First-principles data

crystal & space group & system & functional & remark & net magnetization [Bohr magnetons per atom] & lab value \\
\hline
Mg$_4$Co$_2$Zn$_3$Cd$_3$ & R-3m & 1/1 superlattice & BLYP & - & 0.07 & - \\
Fe4RbKSe4 & P4/mmm & 1 + 1 superlattice & r²SCAN & - & 1.31 & - \\
Eu$_2$Zn$_2$SiGe & P-6m2 & 1/1 superlattice & r²SCAN & - & 2.34 & - \\
CrCo$_2$In & Fm-3m & - & BEEF-vdW & - & 0.80 & saturation moment per atom 0.295 μB (L2_1, 5 K) \\
MnCo3Al2Ga2 & P4mm & 2 + 2 superlattice & MS2 & - & 0.37 & - \\
Ti$_4$Cu$_3$Ni$_3$ & Cmmm & 1/1 superlattice & r²SCAN & - & 0.10 & - \\
Fe$_3$Pd$_2$Pt$_2$Ni & P4/nmm & 2/2 superlattice & HSE12 & doubtful: the cells may be in different spin or electronic states, so their differences needn't come from the stated change & 1.62 & - \\
ZrTiMn$_2$Co$_2$Ga$_2$ & P-4m2 & 1/1 superlattice & optB88-vdW & - & 0.24 & - \\
Ir$_3$PtCoNi & Pc & 2/2 superlattice & r²SCAN & - & 0.55 & - \\
Sc2Co3Ir3B4 & P6/mmm & 1 + 1 superlattice & LDA (VWN) & - & 0.00 & - \\
MoWIr₂Co₄ & Amm2 & 1/1 superlattice & r²SCAN & - & 0.46 & - \\
YErPd$_2$As$_2$P$_2$ & P4mm & 1/1 superlattice & MS1 & doubtful: the run may have ended in a false, metastable or unconverged electronic or spin state & 0.35 & - \\